Ge₂O₇Sn₂ (C2) by HSE06 with spin-orbit coupling where it matters, over all directions → CBM effective mass 1.15 m_e
O₈SiZr₃ (I4̄2m) by HSE06 with spin-orbit coupling where it matters, over all directions → CBM effective mass 1.61 m_e
HgO₄Sm₂ (C2/m) by HSE06 with spin-orbit coupling where it matters, over all directions (remark: without spin-orbit coupling) → CBM effective mass 1.21 m_e
ilmenite-type GeMgO₃ by r2SCAN meta-GGA → CBM effective mass 0.36 m_e
double perovskite AlO₆Sr₂Ta by HSE06 with spin-orbit coupling where it matters, over all directions → CBM effective mass 0.97 m_e
BGa₃N₄ (Cm) by r²SCAN+rVV10 → CBM effective mass 0.29 m_e
BaSn3O4 (P-62c) by HSE06 with spin-orbit coupling where it matters, over all directions → CBM effective mass 0.61 m_e
Ag₈Ga₇InO₁₆ (C2/m), carriers: electrons by HSE06 with spin-orbit coupling where it matters, over all directions → CBM effective mass 0.37 m_e